Computed values

## PbSi2C2Sn in P3m1, trigonal
PBEsol results
average volume per atom: 16.5 Å^3/atom